With r²SCAN, we obtain for Ge (Fd-3m) with Te on 3.12% of the Ge sites (1.4×10²¹ cm⁻³) (periodic array of neutral dopants, at the undoped r2SCAN lattice, no spin-orbit coupling, conduction band edge taken at L) (remark: not checked against measurements; the sampled k-points may miss some valleys) a Fermi level relative to the conduction band minimum of 0.580 eV.

With TASK on r2SCAN geometries, we obtain for SnO2 (P42/mnm) with As on 6.25% of the Sn sites (1.7×10²¹ cm⁻³) (periodic array of neutral dopants, at the undoped r2SCAN lattice, no spin-orbit coupling) (remark: not checked against measurements) a Fermi energy measured from the bottom of the conduction band in the dopant-free host with as many added electrons and a uniform neutralizing background of 1.505 eV.

With LAK on r2SCAN+rVV10 geometries, we obtain for the 2H polytype of MoS2 (P63/mmc) with rhenium replacing 12.5% of the molybdenum (2.3×10²¹ dopant atoms per cm³) (layered bulk crystal, periodic neutral dopants, pristine r2SCAN+rVV10 cell, no SOC) (remark: not checked against measurements; the sampled k-points may miss some valleys) a Fermi energy measured from the bottom of the conduction band in the dopant-free host with as many added electrons and a uniform neutralizing background of 0.183 eV.

Calculations on Ge (Fd-3m) doped with 1.85 at.% substitutional Sb (8.1×10²⁰ cm⁻³) (periodic charge-neutral doping, pristine r2SCAN lattice constants, SOC not included, using the L-valley conduction band edge) with TASK on r2SCAN geometries (remark: not checked against measurements; the sampled k-points may miss some valleys) yield a Fermi level relative to the conduction band minimum of 0.443 eV.

Calculations on cubic SiC (3C, F-43m) with 6.25% of the carbon atoms replaced by antimony (3.0×10²¹ cm⁻³) (non-SOC calculation, ordered array of neutral impurities, host at its undoped r2SCAN lattice constants) with TASK on r2SCAN geometries (remark: not checked against measurements) yield a height of the Fermi level above the conduction band bottom for rigid-band doping of the pure crystal to the same free-electron density of 1.031 eV and a Fermi-level DOS of the undoped crystal in the rigid-band approximation (RBA) at the same electron density n of 5.2e+21 per eV per cm³.

Calculations on Ge (Fd-3m) with Sb on 3.12% of the Ge sites (1.4×10²¹ cm⁻³) (periodic array of neutral dopants, at the undoped r2SCAN lattice, no spin-orbit coupling, conduction band edge taken at L) with HSE06 on r2SCAN geometries (remark: not checked against measurements) yield a height of the Fermi level above the conduction band bottom for rigid-band doping of the pure crystal to the same free-electron density of 0.520 eV and a Fermi-level DOS of the undoped crystal in the rigid-band approximation (RBA) at the same electron density n of 7.2e+21 per eV per cm³.

With TASK on r2SCAN geometries, we obtain for Si3Ge (P-4m2) at a substitutional Bi doping level of 1.5×10²¹/cm³ (4.17% of Si positions) (ordered alloy, periodic array of neutral dopants, site beside 2 Si and 2 Ge, at the undoped r2SCAN lattice, site symmetry mm2, no spin-orbit coupling) (remark: not checked against measurements; another form is close in energy, and other methods may prefer it; the sampled k-points may miss some valleys) a Fermi level relative to the conduction band minimum of 0.507 eV.

Calculations on InGaZnO4:W (R3m, 25% substitution on the In site, [W] = 3.1×10²¹ cm⁻³) (Ga/Zn layer-ordered crystal, periodic neutral dopants, pristine r2SCAN cell, no SOC) with HSE06 on r2SCAN geometries (remark: not checked against measurements; dopant states pin the Fermi level, so the carrier count is an estimate) yield a Fermi level relative to the conduction band minimum of 0.198 eV.

Calculations on InGaZnO4 (R3m) with Ti on 6.25% of the In sites (7.7×10²⁰ cm⁻³) (crystal with Ga and Zn in separate layers, periodic array of neutral dopants, at the undoped r2SCAN lattice, no spin-orbit coupling) with LAK on r2SCAN geometries (remark: not checked against measurements; the band is ill-defined, so it's taken as rigid; dopant states pin the Fermi level, so the carrier count is an estimate) yield a Fermi level relative to the conduction band minimum of 0.902 eV.

Calculations on the P63mc phase of GaN incorporating 2.7×10²¹ Ge atoms per cm³ in place of 6.25% of its Ga atoms (non-SOC calculation, ordered array of neutral impurities, host at its undoped r2SCAN lattice constants) with HSE06 on r2SCAN geometries (remark: not checked against measurements; the Fermi level is uncertain) yield a Fermi level relative to the conduction band minimum of 1.968 eV.

With r²SCAN, we obtain for In2O3:Cl (Ia-3, [Cl] = 9.5×10²⁰ cm⁻³, 2.08% of O sites) (non-SOC calculation, ordered array of neutral impurities, host at its undoped r2SCAN lattice constants) (remark: not checked against measurements) a Fermi level relative to the conduction band minimum of 1.197 eV.

Calculations on InGaZnO4:Si (R3m, 11.1% substitution on the Zn site, [Si] = 1.4×10²¹ cm⁻³) (Ga/Zn layer-ordered crystal, periodic neutral dopants, pristine r2SCAN cell, no SOC) with LAK on r2SCAN geometries (remark: not checked against measurements) yield a Fermi level relative to the conduction band minimum of 1.834 eV.

Calculations on 4H-SiC (P63mc) with N on 0.781% of the C sites (3.8×10²⁰ cm⁻³) (periodic array of neutral dopants, site beside 4 Si (hexagonal), at the undoped r2SCAN lattice, site symmetry 3m, no spin-orbit coupling) with r²SCAN (remark: not checked against measurements; another form is close in energy, and other methods may prefer it) yield a Fermi level relative to the conduction band minimum of 0.192 eV.

With TASK on r2SCAN geometries, we obtain for Si (Fd-3m) doped with 0.463 at.% substitutional Bi (2.3×10²⁰ cm⁻³) (non-SOC calculation, ordered array of neutral impurities, host at its undoped r2SCAN lattice constants) (remark: not checked against measurements) a Fermi level relative to the conduction band minimum of 0.127 eV.

Calculations on the P63mc phase of ZnO incorporating 2.6×10²¹ I atoms per cm³ in place of 6.25% of its O atoms (non-SOC calculation, ordered array of neutral impurities, host at its undoped r2SCAN lattice constants) with r²SCAN (remark: not checked against measurements) yield a Fermi energy measured from the bottom of the conduction band in the dopant-free host with as many added electrons and a uniform neutralizing background of 1.785 eV.

With TASK on r2SCAN geometries, we obtain for β-Ga2O3 (C2/m) with H on 1.67% of the O sites (9.5×10²⁰ cm⁻³) (periodic array of neutral dopants, site beside 3 Ga (1 of them tetrahedral), at the undoped r2SCAN lattice, site symmetry m, no spin-orbit coupling) (remark: not checked against measurements; another form is close in energy, and other methods may prefer it) a height of the Fermi level above the conduction band bottom for rigid-band doping of the pure crystal to the same free-electron density of 0.971 eV and a Fermi-level DOS of the undoped crystal in the rigid-band approximation (RBA) at the same electron density n of 1.8e+21 per eV per cm³.

With LAK on r2SCAN geometries, we obtain for chlorine-doped SnO2 (space group P42/mnm) with 2.08% of the oxygen substituted (1.1×10²¹ dopant atoms/cm³) (neutral dopants in a periodic supercell, undoped r2SCAN lattice parameters, C2v site symmetry, without SOC) (remark: not checked against measurements; another form is close in energy, and other methods may prefer it) a height of the Fermi level above the conduction band bottom for rigid-band doping of the pure crystal to the same free-electron density of 1.250 eV and a Fermi-level DOS of the undoped crystal in the rigid-band approximation (RBA) at the same electron density n of 1.8e+21 per eV per cm³.

Calculations on SnO2 (P42/mnm) at a substitutional Sb doping level of 5.7×10²⁰/cm³ (2.08% of Sn positions) (non-SOC calculation, ordered array of neutral impurities, host at its undoped r2SCAN lattice constants) with LAK on r2SCAN geometries (remark: not checked against measurements) yield a Fermi level relative to the conduction band minimum of 0.850 eV.

With TASK on r2SCAN geometries, we obtain for Ge (Fd-3m) doped with 0.781 at.% substitutional P (3.4×10²⁰ cm⁻³) (periodic charge-neutral doping, pristine r2SCAN lattice constants, SOC not included, using the L-valley conduction band edge) (remark: not checked against measurements; the Fermi level is uncertain; the sampled k-points may miss some valleys) a Fermi level relative to the conduction band minimum of 0.279 eV.

Calculations on Ge (Fd-3m) doped with 1.56 at.% substitutional P (6.8×10²⁰ cm⁻³) (periodic charge-neutral doping, pristine r2SCAN lattice constants, SOC not included, using the L-valley conduction band edge) with TASK on r2SCAN geometries (remark: not checked against measurements; the sampled k-points may miss some valleys) yield a Fermi level relative to the conduction band minimum of 0.385 eV.

With LAK on r2SCAN geometries, we obtain for InGaZnO4:Sc (R3m, 25% substitution on the Zn site, [Sc] = 3.1×10²¹ cm⁻³) (Ga/Zn layer-ordered crystal, periodic neutral dopants, pristine r2SCAN cell, no SOC) (remark: not checked against measurements) a Fermi energy measured from the bottom of the conduction band in the dopant-free host with as many added electrons and a uniform neutralizing background of 1.961 eV.

With HSE06 on r2SCAN geometries, we obtain for 3C-SiC (F-43m) with N on 1.56% of the C sites (7.6×10²⁰ cm⁻³) (periodic array of neutral dopants, at the undoped r2SCAN lattice, no spin-orbit coupling) (remark: not checked against measurements) a Fermi energy measured from the bottom of the conduction band in the dopant-free host with as many added electrons and a uniform neutralizing background of 0.436 eV.

Calculations on cubic SiC (3C, F-43m) with 3.7% of the silicon atoms replaced by tellurium (1.8×10²¹ cm⁻³) (neutral impurities periodically arranged on sites of -43m symmetry, undoped crystal's r2SCAN cell dimensions, no spin-orbit interaction) with LAK on r2SCAN geometries (remark: not checked against measurements; another form is close in energy, and other methods may prefer it) yield a Fermi energy measured from the bottom of the conduction band in the dopant-free host with as many added electrons and a uniform neutralizing background of 1.052 eV.

Calculations on substitutional Ge_(1−x)Bi_x (Fd-3m, x = 3.12%, [Bi] = 1.4×10²¹ cm⁻³) (periodic charge-neutral doping, pristine r2SCAN lattice constants, SOC not included, using the L-valley conduction band edge) with HSE06 on r2SCAN geometries (remark: not checked against measurements; the sampled k-points may miss some valleys) yield a Fermi energy measured from the bottom of the conduction band in the dopant-free host with as many added electrons and a uniform neutralizing background of 0.501 eV.

With HSE06 on r2SCAN geometries, we obtain for hexagonal SiC (4H, P6₃mc) with 1.3×10²¹ P atoms/cm³ occupying 2.78% of the C positions (neutral dopant in a periodic supercell, hexagonal site with 4 Si neighbors, undoped r2SCAN lattice parameters, 3m site symmetry, without SOC) (remark: not checked against measurements; another form is close in energy, and other methods may prefer it) a Fermi level relative to the conduction band minimum of 0.353 eV.

Calculations on Ge (Fd-3m) doped with 0.781 at.% substitutional Sb (3.4×10²⁰ cm⁻³) (periodic charge-neutral doping, pristine r2SCAN lattice constants, SOC not included, using the L-valley conduction band edge) with HSE06 on r2SCAN geometries (remark: not checked against measurements; the sampled k-points may miss some valleys) yield a Fermi level relative to the conduction band minimum of 0.293 eV.

Calculations on 4H-SiC (P63mc) with P on 2.08% of the C sites (1.0×10²¹ cm⁻³) (periodic array of neutral dopants, site beside 4 Si (hexagonal), at the undoped r2SCAN lattice, site symmetry 3m, no spin-orbit coupling) with TASK on r2SCAN geometries (remark: not checked against measurements; another form is close in energy, and other methods may prefer it) yield a Fermi energy measured from the bottom of the conduction band in the dopant-free host with as many added electrons and a uniform neutralizing background of 0.382 eV.

With HSE06 on r2SCAN geometries, we obtain for Si (Fd-3m) doped with 1.56 at.% substitutional Sb (7.7×10²⁰ cm⁻³) (non-SOC calculation, ordered array of neutral impurities, host at its undoped r2SCAN lattice constants) (remark: not checked against measurements) a Fermi level relative to the conduction band minimum of 0.238 eV.

Calculations on crystalline InGaZnO4 (R3m) containing 7.7×10²⁰ cm⁻³ of substitutional Si on 6.25% of the Zn positions (Ga and Zn ordered into separate layers, periodic C1h impurity centers in the neutral charge state, lattice vectors from r2SCAN before doping, SOC off) with r²SCAN (remark: not checked against measurements) yield a height of the Fermi level above the conduction band bottom for rigid-band doping of the pure crystal to the same free-electron density of 1.415 eV and a Fermi-level DOS of the undoped crystal in the rigid-band approximation (RBA) at the same electron density n of 2.2e+21 per eV per cm³.

Calculations on selenium-doped GaAs (F-43m) with a dopant concentration of 6.9×10²⁰ atoms/cm³ (3.12% of the arsenic replaced) (non-SOC calculation, ordered array of neutral impurities, host at its undoped r2SCAN lattice constants) with r²SCAN (remark: not checked against measurements; the sampled k-points may miss some valleys) yield a Fermi energy measured from the bottom of the conduction band in the dopant-free host with as many added electrons and a uniform neutralizing background of 0.744 eV.

Calculations on Ge-substituted In2O3 (Ia-3, 6.25% of the In sublattice, dopant concentration 1.9×10²¹ cm⁻³) (neutral dopant in a periodic supercell, site coordinated by 6 O, undoped r2SCAN lattice parameters, site symmetry -3, without SOC) with TASK on r2SCAN geometries (remark: not checked against measurements; another form is close in energy, and other methods may prefer it) yield a height of the Fermi level above the conduction band bottom for rigid-band doping of the pure crystal to the same free-electron density of 1.593 eV and a Fermi-level DOS of the undoped crystal in the rigid-band approximation (RBA) at the same electron density n of 2.4e+21 per eV per cm³.

Calculations on 4H-SiC (P63mc) with P on 6.25% of the Si sites (3.0×10²¹ cm⁻³) (periodic array of neutral dopants, site beside 4 C (quasi-cubic), at the undoped r2SCAN lattice, site symmetry 3m, no spin-orbit coupling) with r²SCAN (remark: not checked against measurements; another form is close in energy, and other methods may prefer it) yield a Fermi energy measured from the bottom of the conduction band in the dopant-free host with as many added electrons and a uniform neutralizing background of 0.546 eV.